Simulation summary

AlN, Y–Zr complex (Y_{Al}–Zr_{Al}), charge +1, atom: Y with 5 N at 2.15 to 3.04 Å, part of the defect by HSE06 ΔSCF on r2SCAN geometries (remark: such values missed their lab check, which had only other elements) => Y 3d BE shift referenced to the yttrium-on-aluminum defect with charge 0 0.57 eV
alpha-Al2O3, C–Y complex (C_{Al}–Y_{Al}), charge +1, atom: Y with 6 O at 1.99 to 2.38 Å and 1 C at 3.12 Å, part of the defect by r2SCAN ΔSCF (remark: such values missed their lab check, which had only other elements) => Y 3d BE shift referenced to the yttrium-on-aluminum defect with charge 0 0.29 eV, initial-state contribution to the Y 3d core-level shift relative to substitutional Y on the Al site in charge state 0 0.26 eV, Y 3d XPS shift due to final-state effects (referenced to yttrium substituting for aluminum in the 0 charge state) 0.03 eV
HfZrO4 (Pc, no. 7), Al–Y complex (Al_{Hf}–Y_{Zr}), polar orthorhombic phase, Hf and Zr in alternate (001) planes, charge -2, atom: Y with 8 O at 2.13 to 3.04 Å, part of the defect by r2SCAN ΔSCF (remark: such values missed their lab check, which had only other elements) => Y 3d BE shift referenced to the yttrium-on-hafnium defect with charge -1 -0.03 eV, initial-state contribution to the Y 3d core-level shift relative to substitutional Y on the Hf site in charge state -1 -0.04 eV, Y 3d XPS shift due to final-state effects (referenced to yttrium substituting for hafnium in the -1 charge state) 0.01 eV
cubic Y2O3 (Ia-3), F on O's site next to Ge on Y's site, charge -2, on the Y site with 6 O at 2.25 to 2.33 Å, atom: Y with 5 O at 2.19 to 2.38 Å and 1 F at 2.20 Å, 2.2 Å from the defect by HSE06 ΔSCF on r2SCAN geometries (remark: such values missed their lab check, which had only other elements) => Y 3d binding energy shift with respect to the corresponding site in the pristine bulk -0.51 eV, Y 3d core-level shift with respect to the site-averaged pristine bulk value -0.43 eV